| crystal | symmetry | system | measured | theory | remark | result |
|---|---|---|---|---|---|---|
| WNbSi4 | - | (001)-cut slab, ~12 Å thick, outermost Si replaced by As | - | LDA | - | D(E) averaged from about 0.2 eV below to about 0.2 eV above EF 0.460 states/eV per atom |
| VN | F-43m | (1 1 0) surface, d_slab = 10.8 Å | - | LDA | - | D(E) averaged from about 0.2 eV below to about 0.2 eV above EF 0.812 states/eV per atom |
| Si10C8SnGe | P1 | - | - | TPSS | - | D(E) averaged from about 0.4 eV below to about 0.4 eV above EF 0.094 states/eV per atom |
| Pb2SSe | P3m1 | (11-20) surface, 4.2 Å film | - | optB88-vdW | doubtful: it includes the strain energy of another functional's geometry | γ_surf 0.40 J m⁻² |
| rutile VO2 | P42/mnm | - | a = 4.54 Å (rutile, X-ray diffraction), density = 4.65 g/cm³ (tetragonal, theoretical density) | GGA-PBE | - | length of lattice vector a 4.586 angstrom; unit-cell edge length c 2.840 angstrom; ρ_calc 4.612 g/cc; average distance from each atom to its closest neighbor 1.923 angstrom; minimum distance between any two atoms 1.923 angstrom |
| SnGeTe2 | Cm | (0 1 0) surface, d_slab = 4.3 Å | - | GGA-PBE | - | γ_surf 0.16 J m⁻² |
| Ta3CN2 | Ama2 | - | - | PET-OMat-S (machine-learned potential) | - | cell volume per atom 11.7 Å³/atom |
| Ti2CoNiSi8 | Cmmm | neutral Ni_Si defect (next to 2 Co, 4 Si and 2 Ti), 24-atom simulation cell | - | r²SCAN | - | D(E) averaged from about 0.4 eV below to about 0.4 eV above EF 0.416 states/eV per atom |
| rock salt CsCl | - | (0 0 1) surface, d_slab = 6.9 Å | - | GGA-PBEsol | doubtful | average distance from each atom to its closest neighbor 3.371 angstrom; minimum distance between any two atoms 3.371 angstrom |
| TiNiSi2 | Pmn2_1 | (1 0 0) surface, d_slab = 3.8 Å | - | GGA-PBEsol | - | work function 4.69 eV |
| Si5GeSn4 | R3m | - | - | r²SCAN | - | D(E) averaged from about 0.4 eV below to about 0.4 eV above EF 0.033 states/eV per atom |
| Na3Bi | Fm-3m | neutral Vac_Na defect (next to 4 Bi and 4 Na), 32-atom simulation cell | - | TPSS | doubtful | net spin magnetization integrated over the cell 0.230 μB; highest spin moment of any atom 0.022 μB |